Calculated properties

Ca2RhSi in Pmc21, orthorhombic; DFT (r2SCAN) (remark: the magnetic order is undecided); maximum local magnetic moment: 0.09 μ_B; saturation magnetisation μ_0M_s: 0.01 T; abs(P(E_F)): 1 %
MgFeInO4 in P21/m, monoclinic; r2SCAN+U; maximum local magnetic moment: 3.79 μ_B; saturation magnetisation μ_0M_s: 0.00 T; energy change from FM to the most stable non-FM ordering: -90.9 meV per magnetic atom
RbMoO2 in R-3m, rhombohedral; r2SCAN+U; maximum local magnetic moment: 1.80 μ_B; saturation magnetisation μ_0M_s: 0.00 T; energy change from FM to the most stable non-FM ordering: -39 meV per magnetic atom
Y2Ni2S5 in Cmc21, orthorhombic; r2SCAN+rVV10; maximum local magnetic moment: 1.32 μ_B; saturation magnetisation μ_0M_s: 0.00 T
Fe2O(AsO4) in P21/c, monoclinic; r2SCAN+U; maximum local magnetic moment: 3.70 μ_B; saturation magnetisation μ_0M_s: 0.00 T; energy change from FM to the most stable non-FM ordering: -93 meV per magnetic atom
YNiNbO5 in Pc, monoclinic; r2SCAN+U; maximum local magnetic moment: 1.65 μ_B; saturation magnetisation μ_0M_s: 0.00 T; energy change from FM to the most stable non-FM ordering: -45 meV per magnetic atom
Ba3Ti2ReO6(BO3)2 in Ima2, orthorhombic; DFT (r2SCAN); maximum local magnetic moment: 1.20 μ_B; saturation magnetisation μ_0M_s: 0.00 T; energy change from FM to the most stable non-FM ordering: -71.5 meV per magnetic atom
FeRu3Al2 in P4/mmm, tetragonal; DFT (r2SCAN); maximum local magnetic moment: 3.03 μ_B; saturation magnetisation μ_0M_s: 0.00 T; abs(P(E_F)): 0.00 %; energy change from FM to the most stable non-FM ordering: -86 meV per magnetic atom
Ba2RuO6 in P-1; DFT (r2SCAN) (remark: the magnetic order is undecided); maximum local magnetic moment: 0.83 μ_B; saturation magnetisation μ_0M_s: 0.00 T; energy change from FM to the most stable non-FM ordering: -1 meV per magnetic atom
Bi2FeCrO6 (bismuth iron chromium oxide) in R3, rhombohedral; r2SCAN+U; maximum local magnetic moment: 3.93 μ_B; saturation magnetisation μ_0M_s: 0.19 T; energy change from FM to the most stable non-FM ordering: -29 meV per magnetic atom
TiMnAuP in P4/mmm; r2SCAN+rVV10 (remark: the magnetic order is undecided); maximum local magnetic moment: 2.17 μ_B; saturation magnetisation μ_0M_s: 0.37 T; abs(P(E_F)): 33 %; energy change from FM to the most stable non-FM ordering: 2 meV per magnetic atom
BaTi2O4 in Cm; r2SCAN+U (remark: the magnetic order is undecided); maximum local magnetic moment: 0.55 μ_B; saturation magnetisation μ_0M_s: 0.02 T; abs(P(E_F)): 2 %
CuFe2O2F4 in P42/mnm, tetragonal; r2SCAN+U+rVV10; maximum local magnetic moment: 3.94 μ_B; saturation magnetisation μ_0M_s: 0.00 T; energy change from FM to the most stable non-FM ordering: -92 meV per magnetic atom
TiGeRuO6 in Pc, monoclinic; DFT (r2SCAN); maximum local magnetic moment: 1.00 μ_B; energy change from FM to the most stable non-FM ordering: -177 meV per magnetic atom
Al2MoBO6 in Pnma; r2SCAN+U; maximum local magnetic moment: 1.63 μ_B; saturation magnetisation μ_0M_s: 0.00 T; energy change from FM to the most stable non-FM ordering: -12 meV per magnetic atom
Ti2(CN2)3 in R-3c, rhombohedral; DFT (r2SCAN) (remark: the magnetic order is undecided); maximum local magnetic moment: 0.67 μ_B; saturation magnetisation μ_0M_s: 0.18 T; abs(P(E_F)): 100 %; energy change from FM to the most stable non-FM ordering: 0.0 meV per magnetic atom
MnPdGe2 in Cmc21; DFT (r2SCAN) (remark: the magnetic order is undecided); maximum local magnetic moment: 4.01 μ_B; saturation magnetisation μ_0M_s: 0.62 T; abs(P(E_F)): 12 %; energy change from FM to the most stable non-FM ordering: 0.0 meV per magnetic atom
Ti3Mn in Pm-3n, cubic; DFT (r2SCAN); maximum local magnetic moment: 3.46 μ_B; saturation magnetisation μ_0M_s: 0.12 T; abs(P(E_F)): 24 %; energy change from FM to the most stable non-FM ordering: 118.8 meV per magnetic atom
CaZr5C3 in C2/m, monoclinic; DFT (r2SCAN) (remark: the magnetic order is undecided); maximum local magnetic moment: 0.13 μ_B; saturation magnetisation μ_0M_s: 0.01 T; abs(P(E_F)): 21 %
CrNiSi2 in P21; DFT (r2SCAN); maximum local magnetic moment: 1.52 μ_B; saturation magnetisation μ_0M_s: 0.00 T; abs(P(E_F)): 0.00 %; energy change from FM to the most stable non-FM ordering: -10 meV per magnetic atom
Mn5PdPt4 in P4/m; DFT (r2SCAN); maximum local magnetic moment: 4.06 μ_B; saturation magnetisation μ_0M_s: 0.00 T; abs(P(E_F)): 0.00 %; energy change from FM to the most stable non-FM ordering: -182 meV per magnetic atom
YMnNiSi2 in P4/nmm, tetragonal; DFT (r2SCAN); maximum local magnetic moment: 3.33 μ_B; saturation magnetisation μ_0M_s: 0.00 T; abs(P(E_F)): 0.00 %; energy change from FM to the most stable non-FM ordering: -40 meV per magnetic atom
MnAlO3 in P-1, triclinic; r2SCAN+U; maximum local magnetic moment: 3.28 μ_B; saturation magnetisation μ_0M_s: 0.00 T; energy change from FM to the most stable non-FM ordering: -40 meV per magnetic atom
AgTiO2 in C2/m, monoclinic; r2SCAN+U; maximum local magnetic moment: 0.14 μ_B; saturation magnetisation μ_0M_s: 0.01 T; abs(P(E_F)): 31 %; energy change from FM to the most stable non-FM ordering: 14 meV per magnetic atom